amorphous InGaZnO4 of low density (5.24 g/cm³), Zn atom (bonded to 4 O; 2.95 Å from the defect) at an O vacancy (charge 0; the missing O was bonded to 1 Ga and 2 Zn; nearest metals Ga at 1.6 Å, Zn at 1.7 Å, Zn at 2.1 Å, Zn at 2.9 Å and Ga at 3.0 Å) / DFT (r2SCAN) (remark: such values missed their lab check; a learned potential made the glass; includes a lasting rearrangement of the glass) / ⁶⁷Zn NMR quadrupolar coupling parameter C_Q: -15.6 MHz / EFG asymmetry parameter η: 0.50
polar orthorhombic (Pca21) HfO2 with uncompensated vacancies on 1.56% of the O sites, stress-free, Hf32O63 cell, single domain, axis 1 the long one and 3 along the polarization as counted from fluorite / DFT (LDA) (remark: not checked against measurements) / piezoelectric coefficient d33: -3.1 pm/V / piezoelectric coefficient d31: -1.1 pm/V / piezoelectric coefficient d32: -1.8 pm/V / piezoelectric coefficient d15: -1.5 pm/V / piezoelectric coefficient d24: 7.4 pm/V / clamped-film piezoelectric coefficient d33,f along c: -4.15 pm/V
amorphous SiO₂ surface with an OH density of 4.1 nm⁻², CF3COOH adsorbed, A = 1.45 nm² per cell / optB88-vdW//r2SCAN+rVV10 (remark: not checked against measurements; one patch of a glass that a learned potential made; the slab has a lower form) / molecular ΔE_ads (negative for binding): -1.11 eV
decomposition of surface-bound SiH₂F to surface-bound SiH₂ and fluorine adatom on Rh(211) / harmonic transition-state theory on optB88-vdW//rev-vdW-DF2 (remark: the same calculation in rev-vdW-DF2 missed its lab check on barriers; a bond is so stretched that an adsorbate may be little more than its pieces; only an estimate, as no saddle converged) / log10 of the forward rate coefficient in s⁻¹ at 200 °C: 0.1 / log10 of the forward rate coefficient in s⁻¹ at 300 °C: 2.2 / log10 of the forward rate coefficient in s⁻¹ at 400 °C: 3.7
bare Ru(0001), bis(ethylcyclopentadienyl)ruthenium adsorbed on a full inhibitor layer of butylphosphonic acid (bound by BuPO3H2 → PC4H10O3* + ½ H2; 5.7 per nm²), 1.57 nm² cell / transition-state theory on optB88-vdW//r2SCAN+rVV10 (remark: not checked against measurements; the reference layer relaxed to a lower form; with estimated vibrations) / Arrhenius activation energy for molecular desorption (250 °C): 0.89 eV / 150 °C rate constant for desorption as the intact molecule, as log10(k/s⁻¹): 7.6 / 250 °C rate constant for desorption as the intact molecule, as log10(k/s⁻¹): 9.7 / 350 °C rate constant for desorption as the intact molecule, as log10(k/s⁻¹): 11.0
wurtzite zinc oxide, substitutional phosphorus impurity at the zinc site, q = +3 / DFT (r2SCAN) (remark: such values missed their lab check) / mean initial-state O 1s binding energy shift of 4 atoms at 1.6 Å from the defect centre, relative to the pristine crystal: 2.63 eV / O 1s XPS binding energy shift from the pristine host (initial-state approximation, one atom 3.3 Å away from the defect center): 1.30 eV
gaseous pentacarbonyliron (Fe(CO)5), Fe atom (bonded to 5 C), free molecule / r2SCAN+rVV10 / internuclear distance of the iron-carbon bond: 1.79 Å
K atom inserted into amorphous Zn₂SiO₄, charge state +1, averaged over cells / RPA on r2SCAN's orbitals (remark: not checked against measurements; a learned potential made the glass; a lower path may be missing; from 1 of 2 cells) / change from r2SCAN in the barrier to migrate 10 Å from the lowest site: 0.15 eV
TiSi₂O₆ (amorphous), one H2 molecule, bottleneck of one cell, ring = 1 Ti + 7 Si + 8 O, d(bottleneck center–nearest atom) = 1.78 Å in the unperturbed host, guest–host d_min = 2.24 Å for H···O / r2SCAN+rVV10 (remark: not checked against measurements; a learned potential made the glass) / percolation barrier for permeation through the glass, measured from the free gas: 0.32 eV / energy barrier for diffusion along the easiest path through the glass (highest point minus lowest-energy site): 0.47 eV / ZPE-corrected minus uncorrected permeation barrier: 0.11 eV
amorphous TiO₂ surface with an OH density of 4.1 nm⁻², reaction O-H* + HfCl4 → O-HfCl3* + HCl at a full inhibitor layer of butanethiol (bound by BuSH + OH* → C4H9S* + H2O; 2.7 per nm²), A = 1.46 nm², P = 10 Pa / transition-state theory on optB88-vdW//r2SCAN+rVV10 (remark: not checked against measurements; an unconfirmed saddle; one patch of a glass that a learned potential made; with estimated vibrations) / base-10 logarithm of the per-site net rate in s⁻¹ at 150 °C, assuming no competing reactions: 0.0 / base-10 logarithm of the per-site net rate in s⁻¹ at 250 °C, assuming no competing reactions: 3.0 / base-10 logarithm of the per-site net rate in s⁻¹ at 350 °C, assuming no competing reactions: 4.0
bare monoclinic WO₃(001) substrate, ordered monolayer of the amine C4H11N (R-NH2 → RNH2*, R = butyl), grafting density 1.84 molecules/nm², 1 per simulation cell / optB88-vdW on rev-vdW-DF2 geometries (remark: this kind of calculation missed its lab check; such changes were mostly too negative) / coating-induced work function change Δφ from the vacuum level shift under flat-band conditions: -1.33 eV
gas-phase dissociative ionization e⁻ + SbH(NHMe)2 → SbH(NHMe)⁺ + NHMe + 2 e⁻ / ωB97M-V//ωB97X-D3(BJ) (remark: not checked against measurements) / 0 K thermochemical limit for the reaction: 9.40 eV
silicon-I, pair made of an antimony substitutional and a selenium substitutional, charge +1, atom: Si with 3 Si at 2.34 to 2.35 Å and 1 Se at 2.40 Å, 2.4 Å from the defect / r2SCAN ΔSCF (remark: such values missed their lab check; one k-point can split like atoms by about 0.3 eV; the frozen core may make Si's shifts 10 to 20% too large) / Si 2p BE shift vs. pristine crystal: 0.97 eV / initial-state contribution to the Si 2p core-level shift relative to the perfect crystal: 1.04 eV / final-state contribution to the Si 2p core-level shift relative to the perfect crystal: -0.07 eV
single gas-phase pair of neutral Cl and Sn atoms, lowest electronic state found, interaction energy divided by the bare nuclear Coulomb repulsion / scalar-relativistic r2SCAN (remark: not checked against measurements) / screening function φ(2 Å): -0.000421 / screening function φ(2.2 Å): -0.000685
hydroxylated α-Al2O3(0001), with 15.3 bridging OH per nm², reaction O-H* + O-GaEt2* → (O)2GaEt* + C2H6 (later ligand exchange; following O-H* + GaEt3 → O-GaEt2* + C2H6; the grafted Ga is bonded to one O and one OH of the surface), 1.37 nm² cell / HSE06-D3(BJ)//r2SCAN+rVV10 (remark: r2SCAN+rVV10 missed its lab check on barriers) / reaction barrier: 1.10 eV / reverse reaction barrier relative to the adsorbed product state: 1.67 eV
antipolar orthorhombic (Pbca) Hf0.5Zr0.5O2 with Sc on 6.25% of the cation sites, compensating vacancies on 1.56% of the O sites and uncompensated vacancies on 3.12% of the O sites, stress-free, one quasi-random Hf15Zr15Sc2O61 cell / HSE06 on r2SCAN+rVV10 geometries (remark: not checked against measurements) / HOMO energy relative to the polar Pca2_1 phase, anion-aligned: 0.26 eV / conduction-band offset relative to the polar Pca21 phase (anion-aligned): -0.38 eV